Q: What does DFT (LDA) give for Cu substituting for Cd in Cs3CdH5 [I4/mcm] (1 in 4) (remark: doubtful: the moment doesn't fit the electron count, so bands are partly filled on this k-mesh)?
A: The net spin magnetic moment per cell is 0.889 Bohr magnetons and the largest single-site spin moment (m_max) is 0.294 Bohr magnetons.

Q: What does r2SCAN+rVV10 give for a S dopant on an O site (S_O) (6-fold site) in orthorhombic Fr3MnO4 [Imm2, No. 44] (1-in-16 replacement)?
A: The net spin magnetic moment per cell is 8 Bohr magnetons and the largest single-site spin moment (m_max) is 1.556 Bohr magnetons.

Q: What does DFT (LDA) give for a neutral F interstitial (F_i) in triclinic H2PbAlO2F3 [P-1, No. 2] (36 atoms per supercell)?
A: The net spin magnetic moment per cell is 1 Bohr magnetons and the largest single-site spin moment (m_max) is 0.393 Bohr magnetons.

Task: estimate the DFT (PBEsol) result for a P dopant on an O site (P_O) (site 1 of 3) in tetragonal Mg5ZnO6 [P-4m2, No. 115] (1-in-12 replacement).
Answer: net spin magnetic moment per cell 1 Bohr magnetons and largest single-site spin moment (m_max) 0.318 Bohr magnetons

Q: What does PBEsol+SOC give for a Mn dopant on a Mg site (Mn_Mg) in antifluorite dimagnesium carbide (1-in-32 replacement)?
A: The net spin magnetic moment per cell is 5.001 Bohr magnetons, the largest single-site spin moment (m_max) is 3.814 Bohr magnetons and the maximum absolute m_orb over all atomic sites is 0.003 Bohr magnetons.

Task: estimate the rev-vdW-DF2 result for an Au dopant on a Mg site (Au_Mg) in orthorhombic MgZn3Si2O8 [Imm2, No. 44] (1-in-4 replacement).
Answer: net spin magnetic moment per cell 0.999 Bohr magnetons and largest single-site spin moment (m_max) 0.313 Bohr magnetons

Q: What does vdW-DF2 give for a Ge dopant on an O site (Ge_O) (next to 1 Zr) in Ruddlesden-Popper Ba2ZrO4 (1-in-20 replacement)?
A: The net spin magnetic moment per cell is 2 Bohr magnetons and the largest single-site spin moment (m_max) is 1.258 Bohr magnetons.

Task: estimate the DFT (r2SCAN) result for neutral N in an interstitial position (N_i) in monoclinic Co2Pt5Ni5 [C2/m, No. 12] (36 atoms per supercell) (remark: doubtful).
Answer: net spin magnetic moment per cell 29.19 Bohr magnetons

Q: What does DFT (r2SCAN) give for a Ti dopant on an In site (Ti_In) in orthorhombic yttrium indium oxide (1-in-8 replacement)?
A: The net spin magnetic moment per cell is 1 Bohr magnetons and the largest single-site spin moment (m_max) is 0.715 Bohr magnetons.

Task: estimate the DFT (PBEsol) result for a neutral Cl-site vacancy (V_Cl) in monoclinic potassium dichloroiodate (KICl2) [C2/c, No. 15] (32 atoms per supercell).
Answer: net spin magnetic moment per cell 1 Bohr magnetons and largest single-site spin moment (m_max) 0.462 Bohr magnetons

Q: What does DFT (PBEsol) give for a Zn dopant on a Ta site (Zn_Ta) in double perovskite strontium aluminum tantalate [Fm-3m, No. 225] (1-in-4 replacement) (remark: doubtful)?
A: The net spin magnetic moment per cell is 2.962 Bohr magnetons.

Task: estimate the DFT (r2SCAN) result for an Al dopant on a Ta site (Al_Ta) in M-yttrium tantalate [C2/c, No. 15] (1-in-4 replacement).
Answer: net spin magnetic moment per cell 2 Bohr magnetons and largest single-site spin moment (m_max) 0.673 Bohr magnetons

Q: What does WC give for a Cd dopant on a Ga site (Cd_Ga) (site 2 of 2) in orthorhombic InGa4Te7 [Pmn21, No. 31] (1-in-8 replacement)?
A: The net spin magnetic moment per cell is 1 Bohr magnetons and the largest single-site spin moment (m_max) is 0.158 Bohr magnetons.

Task: estimate the WC result for an In dopant on a vanadium site (In_V) in cubic Cs2VBr6 [Fm-3m, No. 225] (1-in-4 replacement).
Answer: net spin magnetic moment per cell 2 Bohr magnetons and largest single-site spin moment (m_max) 0.870 Bohr magnetons

Q: What does DFT (PBEsol) give for Ba substituting for La in LaTaO4 [Cmc21] (1 in 4)?
A: The net spin magnetic moment per cell is 1 Bohr magnetons and the largest single-site spin moment (m_max) is 0.251 Bohr magnetons.

Q: What does DFT (PBEsol) give for a neutral Ta-site vacancy (V_Ta) (6-fold site) in monoclinic MgTiTa2O8 [C2, No. 5] (24 atoms per supercell)?
A: The net spin magnetic moment per cell is 5 Bohr magnetons and the largest single-site spin moment (m_max) is 0.976 Bohr magnetons.

Q: What does r2SCAN+D3(BJ)-ATM give for Zn substituting for Cu in Cu2SiS3 [Cmc21] (1 in 12)?
A: The net spin magnetic moment per cell is 1 Bohr magnetons and the largest single-site spin moment (m_max) is 0.200 Bohr magnetons.

Task: estimate the DFT (r2SCAN) result for neutral Ti on the Zn site (Ti_Zn) in B2 TiZn (32 atoms per supercell) (remark: doubtful: the moment doesn't fit the electron count, so bands are partly filled on this k-mesh).
Answer: net spin magnetic moment per cell 2.673 Bohr magnetons and largest single-site spin moment (m_max) 1.257 Bohr magnetons

Task: estimate the vdW-DF2 result for a Br dopant on an O site (Br_O) (4-fold site) in bridgmanite (magnesium metasilicate) [Pnma, No. 62] (1-in-24 replacement).
Answer: net spin magnetic moment per cell 0.926 Bohr magnetons and largest single-site spin moment (m_max) 0.160 Bohr magnetons

Q: What does HLE17 give for a neutral F-site vacancy (V_F) (5-fold site) in tetragonal Fr4TlF5 [I4, No. 79] (40 atoms per supercell)?
A: The net spin magnetic moment per cell is 1 Bohr magnetons and the largest single-site spin moment (m_max) is 0.181 Bohr magnetons.

Q: What does DFT (LDA) give for P substituting for Te in Rb4HfTe4 [I-42m] (1 in 16)?
A: The net spin magnetic moment per cell is 1 Bohr magnetons and the largest single-site spin moment (m_max) is 0.644 Bohr magnetons.

Q: What does vdW-DF2 give for Bi substituting for Te in Cs2PdSeTe [Cm] (1 in 7)?
A: The net spin magnetic moment per cell is 1 Bohr magnetons and the largest single-site spin moment (m_max) is 0.245 Bohr magnetons.

Task: estimate the MVS result for a neutral Cs-site vacancy (V_Cs) in rhombohedral CsCrTe2 [R3m, No. 160] (28 atoms per supercell).
Answer: net spin magnetic moment per cell 19.99 Bohr magnetons and largest single-site spin moment (m_max) 3.567 Bohr magnetons

Q: What does DFT (r2SCAN) give for a P dopant on a S site (P_S) in orthorhombic Mg5SSe4 [Immm, No. 71] (1-in-7 replacement)?
A: The net spin magnetic moment per cell is 1 Bohr magnetons and the largest single-site spin moment (m_max) is 0.445 Bohr magnetons.